Q: What does r²SCAN give for trigonal PtHgIn intermetallic (space group P3m1) (-1.2% biaxial strain in the (0001) plane)?
A: The average DOS within approximately ±0.2 eV of the Fermi level is 0.372 states/eV per atom, the strain energy is 2.101 meV atom⁻¹ and the average of the two in-plane principal stresses (tension taken as positive) is -1.390 GPa.